| formula | space group | case | method | remark | highest zone-center phonon frequency [cm-1] |
|---|---|---|---|---|---|
| Cu2In | Cmcm | +1.5% isotropic strain within the (001) plane | HISS | without LO-TO splitting | 208 |